{"compound": "interstitial Ru in amorphous Y2O3", "system": "charge +4, Fermi level at mid-gap, mean over cells' lowest sites", "method": "r²SCAN", "remark": "not checked against measurements; a learned potential made the glass; the glass settled further in some cells", "solution energy with respect to elemental bulk Ru [eV]": 4.27, "insertion energy relative to an isolated Ru atom [eV]": -2.01}
{"compound": "gas-phase formation of Ta(SiH3)(CH3)2Cl2 and SiH3CH3 from Ta(CH3)3Cl2 and Si2H6 by silylation", "method": "PW6B95-D3(BJ) on a saddle from the learned potential OrbMol-v2", "remark": "not checked against measurements; DFT didn't confirm this saddle", "singlet transition-state energy without ZPE relative to the free reactants [kJ/mol]": 109.7}
{"compound": "clean (101)-oriented anatase-type TiO2 surface", "system": "O atom (bonded to C, and to Ti of the surface; accepting an H bond from O) of intact adsorbed acetylacetone (enol), coverage 0.86 per nm²", "method": "PBEsol ΔSCF on r²SCAN+rVV10 geometries", "O 1s BE (vs. E_vac of the adsorbate-free surface, one-point calibration to experiment) [eV]": 537.72, "O 1s CLS relative to the substrate component [eV]": 2.05}
{"compound": "aqueous species Pb(C3H3O4)(H2O)3⁺", "system": "roughly square pyramidal, singlet, ligand bound by 2 carboxyl O, protonated at carboxyl O; ligand, in any protonation state: malonate", "method": "B3LYP-D4/C-PCM with no outer waters", "oxygen–hydrogen bond length for the most positive hydrogen [angstrom]": 0.977, "ZPE correction [kJ/mol]": 359.4, "coordination number of Pb": 5}